First-principles data

## product complex of the gas-phase reaction Hf(N(CH3)2)3Cp + HOSiH2OSiH2OH → Hf(OSiH2OSiH2OH)(N(CH3)2)3 + CpH, singlet; second reactant: a molecular model of a pair of neighbouring silanols; surface modeled: silica
ωB97M-V//ωB97X-D3(BJ) results
remark: not checked against measurements
ΔH_298 with respect to the isolated reactants: -80.0 kJ/mol

## a-In–Ga–Zn–O with cation ratio In:Ga:Zn = 1:1:2, In atom (bonded to 6 O; to 5 O without the defect; 2.76 Å from the defect) at an O vacancy holding two H (charge +2; as one H on metal and a hydroxyl; the missing O was bonded to 2 In and 2 Zn; nearest metals In at 2.0 Å, Zn at 2.5 Å, In at 2.8 Å, Zn at 3.1 Å and Zn at 3.5 Å)
LAK on r²SCAN geometries results
remark: such values missed their lab check, which had only other elements; a learned potential made the glass
C_Q(¹¹⁵In): 252 MHz

## loss of one H atom from adsorbed CNH to the Ir(111) surface, leaving CN* and H*
rev-vdW-DF2 results
remark: not checked against measurements
ΔE of reaction with adsorbates at infinite separation: 0.43 eV

## amorphous InGaZnO4 (cooled at 270 K/ps), O atom (bonded to 1 In, 1 Ga and 1 Zn; 3.79 Å from the defect) at an O vacancy (charge 0; the missing O was bonded to 2 In, 1 Ga and 1 Zn; nearest metals Zn at 1.8 Å, In at 1.9 Å, In at 2.7 Å, Ga at 3.3 Å and Ga at 3.5 Å)
r2SCAN results
remark: such values missed their lab check; a learned potential made the glass; includes a lasting rearrangement of the glass
C_Q(¹⁷O): 3.50 MHz
quadrupolar asymmetry: 0.38

## 2×1-reconstructed (100) face of silicon with one hydrogen atom chemisorbed on every dimer atom, band of the bend of SiH bonded to three Si (4 modes per cell) at the reacting site after the step Si-H* + RuCp2 → Si-Ru(C5H5)* + CpH, 1.2 nm² surface cell
rev-vdW-DF2 results
remark: not checked against measurements; the product may have lower forms
infrared intensity per cell for polarization perpendicular to the surface: 0.2 km/mol

## magnesium- and silicon-codoped wurtzite Al0.67Sc0.33N, with 8.33% and 8.33% of cation sites occupied, respectively, fully relaxed Al24Sc16Si4Mg4N48 supercell, one special quasi-random structure
r²SCAN+rVV10 results
average Born dynamical charge of Al transverse to the c axis: 2.65 e
mean Born effective charge of aluminum parallel to the c axis: 2.76 e
average Born dynamical charge of Sc transverse to the c axis: 2.98 e
mean Born effective charge of scandium parallel to the c axis: 3.25 e
average Born dynamical charge of Si transverse to the c axis: 3.21 e
mean Born effective charge of silicon parallel to the c axis: 3.38 e

## GaAs (F-43m) at a substitutional O doping level of 3.4×10²⁰ cm⁻³ (As-site dopant fraction x = 1.56%), periodic neutral impurities, r2SCAN lattice of the undoped host, spin-orbit coupling neglected
LAK on r²SCAN geometries results
remark: not checked against measurements
conduction-band velocity normalised to the undoped value, after correction for supercell folding, at the energy to which one electron per dopant would fill the band: 0.77
unfolded conduction band (CB) weight at the Fermi level for an electron density equal to the dopant density: 89 %
relative O weight in conduction-band states at the one-electron-per-dopant filling level: 3.1 %
projected weight of the undoped conduction band on the atom to be replaced, at the level one electron per dopant would reach: 0.6 %

## 2H-MoS2 (P63/mmc), C on S's site next to F on S's site, 2H polytype, at the measured lattice, charge -1
r2SCAN results
2-atom average of the S net atomic charge (Bader) at 3.9 Å from the defect center: -0.64 e
S Bader charge (one atom, 4.6 Å from the defect center): -0.62 e
Mo Bader charge (one atom, 5.0 Å from the defect center): 1.24 e

## Al guest atoms at the symmetric (20-21)[1-210] tilt boundary of hcp Ru, solute in place of Ru, solute density per area 4.18 nm⁻²
r²SCAN + Landauer transport results
remark: this method missed its lab check on pure metals' clean boundaries; may not be converged
ΔγGB (specific resistance change from the clean GB): 0.28 fΩ m²
area-normalized resistance: 0.747 fΩ m²
mean electron reflection probability: 52.9 %
Landauer conductance per unit area: 0.7077 ×10¹⁵ S/m²

## InP (F-43m), intrinsic stacking fault on (111), with 10×10²⁰ free electrons per cm³
LDA on r²SCAN geometries results
remark: not checked against measurements
fault energy per unit area: 21.9 mJ/m²

## the gas-phase reaction Cr(CO)5(PMe3) → Cr(CO)4(PMe3) + CO
ωB97M-V//PBE0-D3(BJ) results
remark: this method missed its lab check
bond dissociation enthalpy, ΔH_298: 168.5 kJ/mol
reaction Gibbs free energy at 298 K and 1 bar: 122 kJ/mol
reaction Gibbs free energy at 500 K and 1 bar: 91 kJ/mol
reaction Gibbs free energy at 700 K and 1 bar: 59 kJ/mol

## Ta(111)/w-AlN(0001)/Ta(111) capacitor in short circuit, 8 cation planes thick, bcc Ta strained to fit the film, abrupt single-domain model, at the interface that the polarization points away from
r²SCAN+rVV10 results
remark: not checked against measurements; an electrode reconstructed
interlayer spacing between the last cation layer of the film and the first electrode layer: 2.47 Å
corrugation of the electrode plane nearest the film: 0.03 Å
total Bader charge in the interface-side half of the electrode slab: 4.37 e/nm²
mean Bader charge q_Bader of the film's outermost N: -2.22 e
largest outward offset of the film's N from its terminal cation layer: 0.71 Å

## the gas-phase dissociative electron attachment e⁻ + B(NHMe)3 → B(NHMe)2⁻ + NHMe
r²SCAN-D4//ωB97X-D3(BJ) results
remark: not checked against measurements
thermochemical threshold Eth(0 K): 4.68 eV

## PSG with a cation fraction P/(P + Si) of 1/9 (model Si32P4O74), one Cl2 molecule, lowest-energy site in one cell, centered 2.92 Å from the nearest atom of the pristine glass, shortest contact Cl–O 2.89 Å
r²SCAN+rVV10 results
remark: not checked against measurements; the glass is a bond-switching model
ΔE_sol (free gas → dissolved state, negative if exothermic): -0.44 eV
solution-energy zero-point correction ΔE_ZPE: 0.03 eV

## gas-phase reaction BBr3 + H2O → BBr2(OH) + HBr
transition-state theory on r²SCAN-D4//PBE0-D3(BJ) results
remark: not checked against measurements; the barrier from the reactants' complex may be much higher
lg(k′/s⁻¹) at 200 °C and 100 Pa coreactant partial pressure, pseudo-first-order: 1.2
lg(k′/s⁻¹) at 300 °C and 100 Pa coreactant partial pressure, pseudo-first-order: 1.5
lg(k′/s⁻¹) at 400 °C and 100 Pa coreactant partial pressure, pseudo-first-order: 1.7

## β-silicon nitride (P63/m, no. 176), point defect La_{i}, lowest-energy state along the hop path
HSE06 results
remark: not checked against measurements
minimum eigenvalue of the elastic dipole tensor P(q = +3), electron chemical potential at the VBM (positive for a defect that expands the host): -3.1 eV
intermediate principal value of the force dipole tensor (elastic dipole, positive for dilation of the crystal) in the +3 charge state, EF at the valence band top: 22.0 eV
largest principal value of the elastic dipole tensor in charge state +3 with the Fermi level at the VBM (positive for lattice expansion): 22.0 eV

## Ta(CH3)2Cl2* → Ta(CH3)Cl2* + CH3* on Al-terminated Al3Ta(110)
harmonic transition-state theory on r²SCAN+rVV10//rev-vdW-DF2 results
remark: the same calculation in rev-vdW-DF2 missed its lab check on barriers
log10(kf/s⁻¹) at 200 °C: 6.2
log10(kf/s⁻¹) at 300 °C: 7.5
log10(kf/s⁻¹) at 400 °C: 8.3
lg(k_rev/s⁻¹) at 300 °C, site-normalised, unit coverages: 8.0

## rhodium (Rh) (Fm-3m, no. 225), point defect I_{i}, I2 partial pressure of 1 bar, provided no compound precipitates
RPBE on rescaled r²SCAN geometries results
remark: not checked against measurements; the small cell strains the interstitial, raising its energy
log₁₀ solubility of I (I/host atomic ratio) at 100 °C: -112.7
log₁₀ solubility of I (I/host atomic ratio) at 400 °C: -64.4
log₁₀ solubility of I (I/host atomic ratio) at 800 °C: -42.0

## erbium-doped ZrO2 in the polar Pca2_1 phase, Er on 6.25% of cation sites with compensating V_O on 1.56% of O sites, fully relaxed Zr30Er2O63 supercell, one special quasi-random structure
LDA results
average clamped static dielectric constant: 24.9
static relative permittivity εr along the long axis a at constant strain: 21.0
static relative permittivity εr along the b axis at constant strain: 26.2
polar-axis (c) static dielectric constant, strain-clamped: 27.5

## ZnEt2 adsorbed on 4H-SiC(0001), with one H on each top Si atom, undissociated, 0.64 molecules/nm²
HSE06-D3//r²SCAN+rVV10 results
remark: not checked against measurements
ΔE_ads (negative means binding): -0.54 eV

## an O vacancy near the interface of amorphous HfO2 on amorphous InGaZnO4, 1.1 Å into the amorphous HfO2 from interface 1, total charge +2, reaction: H in the O vacancy + H on a nearby anion → the vacancy + H2
HSE06 + transition-state theory with a kT/h prefactor results
remark: one path at one site in one model; the H2 is bound to the site; not checked against measurements
order of magnitude, log10(k/s⁻¹), of the forward rate with zero-point vibrational energy correction at 125 °C: 5.2
order of magnitude, log10(k/s⁻¹), of the forward rate with zero-point vibrational energy correction at 400 °C: 8.6

## one Ru atom on free-standing pristine monolayer 1T-SnS2
rev-vdW-DF2 on r²SCAN+rVV10 geometries results
remark: not checked against measurements; assumes that the spin changes freely
ΔE‡ for passage through the sheet, relative to the landing site: 2.04 eV

## strontium- and hafnium-codoped wurtzite AlN, with 4.17% and 4.17% of cation sites occupied, respectively, unstressed single-domain crystal, disorder represented by a single Al44Sr2Hf2N48 quasirandom cell
r2SCAN results
remark: the same calculation in r2SCAN+rVV10 missed its lab check
piezoelectric charge coefficient (d33): 6.9 pm/V
piezoelectric charge coefficient (d31): -2.7 pm/V
piezoelectric charge coefficient (d15): -3.1 pm/V
clamped-film piezoelectric coefficient d33,f along c: 5.04 pm/V

## otherwise hydrogen-terminated Ge(110) surface, reaction SiH3CH3(g) → SiH2CH3* + H* (dissociative adsorption) at two bonded surface atoms (bare Ge and bare Ge), 1.36 nm² supercell
r²SCAN+rVV10 results
ZPE correction to the activation barrier, relative to the adsorbed state: -0.03 eV
zero-point vibrational energy (ZPVE) correction to the TS energy, relative to the separated reactants: -0.01 eV
zero-point energy correction to the adsorption energy before reaction: 0.02 eV
zero-point correction to ΔE_rxn, from the separated reactants to the product: 0.04 eV

## monoclinic zirconia, point defect Ru_{Zr}, μ_tot(q = -1) = 1 μB, μ_tot(q = -2) = 0 μB
HSE06 results
remark: such energies were too low in their lab check
vertical emission energy for recombination of a conduction band electron with the defect in charge state -1: 0.43 eV
E_abs for electron photoemission to the conduction band from q = -2 (vertical): 2.23 eV

## t-Hf0.5Zr0.5O2:Sc (P42/nmc) with 6.25% Sc on the cation sublattice and 1.56% charge-compensating V_O on the O sublattice, epitaxially strained to the (111) plane of the polar phase at 0% biaxial strain, in its own lowest-energy orientation, single Hf15Zr15Sc2O63 SQS
r²SCAN+rVV10 results
Bader charge of Sc (average): 2.13 e
Bader charge of Hf (average): 2.73 e
Bader charge of Zr (average): 2.70 e
Bader charge of O (average): -1.36 e

## a bilayer of α-In2Se3-type Ga2Se3 (fourfold side down) in AbBcA CbBaC stacking, sites lettered from the bottom, anions in capitals
rev-vdW-DF2 with spin-orbit coupling results
remark: not checked against measurements; rough, as the gap is nearly or fully closed
vacuum-aligned VBM (top-side vacuum, at fractional distance 0.29 from Γ to M): -6.161 eV
projected weight of the highest-energy valence band state on layer 1 from the bottom: 0.00 %
projected weight of the highest-energy valence band state on layer 2 from the bottom: 100 %
conduction band minimum at Γ relative to the top vacuum level: -6.132 eV
contribution of layer 1 from the bottom to the conduction band minimum: 88 %
contribution of layer 2 from the bottom to the conduction band minimum: 12 %

## gaseous Rh(C2H4), name: (ethylene)rhodium
ωB97M-V//ωB97X-D3(BJ) results
change in cation energy upon geometry optimization from the neutral structure: -0.21 eV

## amorphous SiO2 with 4.1 OH per nm², etch step (*O)3SiF + CF2(g) → (*O)2SiF-CF2-*O (CF2 inserting into the Si-O back bond), at a site with one Si that starts bonded to F at 1.56, O at 1.61, O at 1.62 and O at 1.63 Å, whose 1.61 Å bond breaks, 1.45 nm² cell
r²SCAN+rVV10 results
remark: one patch of a glass that a learned potential made; one site of one small amorphous model; the surface is metastable, as it has a lower form
Si-C distance at the transition state (a bond that the reaction forms): 1.93 Å
O-C distance at the transition state (a bond that the reaction forms): 1.90 Å
scissile Si–O bond length in the transition structure: 1.75 Å

## an isolated pair of neutral Ni and I atoms, lowest electronic state found
scalar-relativistic r²SCAN results
HOMO level at 0.3 Å separation: -3.34 eV
HOMO level at 0.35 Å separation: -3.99 eV
HOMO level at 0.4 Å separation: -6.23 eV
HOMO level at 0.45 Å separation: -2.36 eV
HOMO level at 0.5 Å separation: -1.93 eV
HOMO level at 0.6 Å separation: -2.37 eV

## Mo(110) (clean surface), inhibitor layer of bis(dimethylamino)dimethylsilane (bound by SiMe2(NMe2)2 → SiC6H17N2* + ½ H2), surface cell area 1.54 nm²
RPBE//r²SCAN+rVV10 results
remark: r2SCAN+rVV10 missed its lab check on layers' densities and losses
reaction energy per molecule for raising the grafting density from 0 to 0.7 nm⁻²: 0.49 eV
reaction energy per molecule for raising the grafting density from 0.7 to 1.3 nm⁻²: 1.24 eV

## a-In–Ga–Zn–O with cation ratio In:Ga:Zn = 5:1:6, O atom (bonded to 2 In and 2 Zn; to 3 In and 1 Zn without the defect; 2.85 Å from the defect) at interstitial H (charge -1; as a hydroxyl; nearest metals In at 2.5 Å, In at 2.6 Å, Zn at 2.6 Å, Zn at 2.7 Å and In at 2.9 Å)
HSE06 on r²SCAN geometries results
remark: such values missed their lab check; a learned potential made the glass; it may ionize in a larger cell; metals trap two of the electrons, and in HSE06 such forms are almost never as stable as charge +1; includes a lasting rearrangement of the glass
C_Q(¹⁷O): -3.22 MHz